Simulation summary

Formula & Space group & System & Method & Remark & Result \\
\hline
BTO & I4/m & - & r2SCAN & - & hole mass (harmonic mean over directions) 2.243 m_e \\
AlIn₂Y₂N₅ & Imm2 & pressurized to 3 GPa & PBE & doubtful & hole mass (harmonic mean over directions) 0.561 m_e \\
Zr₂SrBaO₆ & Pmm2 & - & PBEsol & doubtful & hole mass (harmonic mean over directions) 1.321 m_e \\
ZrGe₃O₈ & P-4m2 & - & optB88-vdW & - & hole mass (harmonic mean over directions) 2.946 m_e \\
ScGaAl2N4 & P-42m & +0.75% shear strain between [001] and [100] & PBEsol & doubtful & hole mass (harmonic mean over directions) 2.551 m_e \\
Mg2HfSiO6 & R3 & - & r²SCAN+D3(BJ) & doubtful & hole mass (harmonic mean over directions) 2.667 m_e \\
cadmium chloride & R-3m & (0001)-plane biaxial strain: +3% & PBE+D3 & doubtful & hole mass (harmonic mean over directions) 1.429 m_e \\
w-boron nitride & P6₃mc & under uniaxial strain of +3% in the [0001] direction, other dimensions fixed & non-SCC DFTB (tight binding) & - & hole mass (harmonic mean over directions) 0.605 m_e; energy relative to the unstrained cell 10.90 meV/atom; uniaxial stress, positive in tension 17.03 GPa \\
Mo₂WS₆ & P3m1 & - & PBEsol & - & hole mass (harmonic mean over directions) 0.657 m_e \\
Sb₂WO₆ & Aea2 & - & PBEsol & - & hole mass (harmonic mean over directions) 1.882 m_e \\
aluminum niobate & P-4m2 & - & LDA & doubtful & hole mass (harmonic mean over directions) 1.075 m_e \\
AlGaP₂ & P3m1 & under uniaxial strain of +1.6% in the [0001] direction, other dimensions fixed & r2SCAN & - & hole mass (harmonic mean over directions) 0.333 m_e \\
CdYRbN₂ & P-4m2 & - & AM05 & doubtful: the gap is so narrow that the bands may be inverted & hole mass (harmonic mean over directions) 1.753 m_e \\
B1 strontium selenide & - & - & LDA & - & hole mass (harmonic mean over directions) 0.402 m_e \\
Tl9Sb2AsS9 & P3m1 & - & RPBE & doubtful & hole mass (harmonic mean over directions) 0.540 m_e \\
alpha-lithium aluminum oxide & - & pressurized to 3 GPa & LDA (VWN) & - & hole mass (harmonic mean over directions) 1.745 m_e \\
ScAlO3 & R-3c & at 15 GPa & AM05 & doubtful: the differences between the cells may be largely numerical noise or rounding & hole mass (harmonic mean over directions) 0.916 m_e \\
smithsonite (zinc carbonate) & - & (10-10)-plane biaxial strain: -3% & mBJ & - & hole mass (harmonic mean over directions) 1.843 m_e \\
bismuth selenochloride & Pnma & - & PBE & - & hole mass (harmonic mean over directions) 1.342 m_e \\
InGaO3 & R3c & -1% biaxial strain in the (10-10) plane & PBEsol & doubtful & hole mass (harmonic mean over directions) 1.528 m_e \\
SrPbTi2O6 & Pmm2 & - & PBEsol & doubtful: two programs disagree under PBEsol & hole mass (harmonic mean over directions) 0.951 m_e \\
GaInSc₂Cd₂O₈ & C2/m & -3% biaxial (010) strain at constant perpendicular cell length & WC & doubtful & hole mass (harmonic mean over directions) 1.436 m_e \\
Cd₂Mg₃O₅ & I4/mmm & (100)-plane biaxial strain: +1.2% & LAK & doubtful & hole mass (harmonic mean over directions) 0.716 m_e \\
In₃GaO₆ & Pm & uniaxial [100] strain of +3% & PBE+D3(BJ) & doubtful & hole mass (harmonic mean over directions) 2.002 m_e \\
AlGa₂N₃ & Cm & (100)-plane biaxial strain: +4.5% & PBEsol & - & hole mass (harmonic mean over directions) 0.451 m_e; energy relative to the unstrained cell 47.20 meV/atom; mean in-plane stress, positive in tension 14.59 GPa \\
Lu2GaAlO6 & R3 & - & PBEsol & doubtful & hole mass (harmonic mean over directions) 1.916 m_e \\
ZnCdS₂ & P-4m2 & - & r2SCAN & - & hole mass (harmonic mean over directions) 0.378 m_e \\
gamma-HMnO2 & P21/c & at 8 GPa & PBE+U & - & hole mass (harmonic mean over directions) 2.661 m_e; largest spin moment on one atom 3.813 μB \\
Al₄SnMgO₈ & C2/m & - & PBE & doubtful & hole mass (harmonic mean over directions) 1.344 m_e \\
Li4SiGeO6 & Cm & +1.2% uniaxial strain along [001] & PBEsol & - & hole mass (harmonic mean over directions) 2.740 m_e; energy relative to the unstrained cell 0.396 meV/atom; uniaxial stress, positive in tension 1.335 GPa \\
ScInNb2O8 & P2 & +4.5% shear strain between [001] and [010] & PBE & doubtful & hole mass (harmonic mean over directions) 2.529 m_e \\
Cd₅S₄Se & R3m & - & PBE & - & hole mass (harmonic mean over directions) 0.320 m_e \\